According to DFT (r2SCAN), monoclinic C₂Ca (P2/m, monoclinic) has a heat of formation of 0.0 eV/atom. As measured, C2Ca (C11, I4/mmm) has a formation enthalpy of -59.8 kJ/mol (298 K).
At the DFT (r2SCAN) level, Ba3HfO5 (P21/m) shows a heat of formation of -3.2 eV/atom.